Computed values

ScTcAl2 [Fm-3m] was studied in r²SCAN, where its formation energy per atom equals -0.4 eV per atom.
CdGaAlTe4 [I-4] was studied in r2SCAN+rVV10, where its formation energy per atom equals -0.5 eV per atom.
YBi2O4I [P4/mmm] was studied in r2SCAN+D4, where its formation energy per atom equals -2.1 eV per atom.
BaIn4P [Cmcm] was studied in r²SCAN, where its formation energy per atom equals -0.4 eV per atom.